{"compound": "SnGe9", "space_group": "I-4", "system": "(310) surface", "method": "r²SCAN+rVV10", "E_surf [J/m2]": 1.21}
{"compound": "HfPtSi", "space_group": "Pnma", "method": "DFT (r2SCAN)", "magnetization M [μB/atom]": 0.00}
{"compound": "L12 Pt3Ge", "space_group": "Pm-3m", "method": "DFT (r2SCAN)", "magnetization M [μB/atom]": 0.00}
{"compound": "Li2O15U3V2", "space_group": "I41/amd", "method": "DFT (r2SCAN)", "formation enthalpy [eV atom⁻¹]": -2.94}
{"compound": "GeMn2O12Si4", "space_group": "P1", "method": "r²SCAN+U+rVV10", "formation enthalpy [eV atom⁻¹]": -2.63}
{"compound": "AlBa3N3", "space_group": "P21/c", "system": "(100) surface plane", "method": "the study of adsorption in HSE06+D4 (starting from r²SCAN+rVV10's structures)", "adsorption energy of oxygen from HSE06 with the D4 dispersion correction [eV]": 0.34, "adsorption energy of sulfur from HSE06 with the D4 dispersion correction [eV]": -2.33, "oxygen adsorption energy minus sulfur adsorption energy using HSE06 with the D4 dispersion correction [eV]": 2.67}
{"compound": "Pb3S4Ta2", "space_group": "R-3m", "system": "(0001) surface plane", "method": "r²SCAN+rVV10", "E_surf [J/m2]": 0.39}
{"compound": "germanium dioxide", "space_group": "I41/amd", "expt.": "GeO2 (rutile type, P42/mnm): bulk modulus = 250 GPa", "method": "DFT (r2SCAN)", "bulk modulus B0 [GPa]": 200}